## SiC (P63mc), Sc on Si's site at the quadruple Shockley stacking fault (4,4) on (0001), 4H polytype, Zhdanov numbers counted towards the Si face, charge -1
HSE06 on r²SCAN geometries (VASP) results
remark: not checked against measurements; uncertain by about 0.01 eV from the potential step across the fault
energy change on moving the guest from a bulk cubic site on its lower-energy side of the polar fault to the site nearest the fault plane (negative if bound): 0.370 eV
energy change on moving the guest from a bulk cubic site on its lower-energy side of the polar fault to the lowest-energy site near the fault (negative if bound): 0.149 eV

## hexagonal ruthenium metal (P6<sub>3</sub>/mmc), Mo replacing Ru at the peak of the γ-surface path for a 1/3[-12-10] displacement on (10-10)
DFT (r2SCAN) results
remark: not checked against measurements; the reference site may not be converged
segregation energy at the site closest to the fault plane (negative = bound): -0.252 eV